MgIn2Se4 in R-3m, neutral selenium vacancy defect (3-fold site), supercell size: 28 atoms | PBE0@PBE | calculated maximum bandgap in the neighbourhood of the Fermi energy: 1.769 eV | calculated HOMO-LUMO gap: 1.769 eV
willemite-II Si3N4 in I-43d, C substituting for N, 12.5% C | DFT (r2SCAN) | calculated maximum bandgap in the neighbourhood of the Fermi energy: 3.111 eV | calculated HOMO-LUMO gap: 0.000 eV [measured: undoped Si3N4 (amorphous): band gap = 5.0 eV (298 K)]
Hf3Si3N8 in R3 | DFT (LDA) | calculated maximum bandgap in the neighbourhood of the Fermi energy: 2.656 eV | calculated HOMO-LUMO gap: 2.656 eV
Sb2Se2Te, neutral antimony vacancy defect (next to 3 Se and 3 Te) in a sheet, supercell size: 35 atoms | DFT-PBE | calculated maximum bandgap in the neighbourhood of the Fermi energy: 0.605 eV | calculated HOMO-LUMO gap: 0.000 eV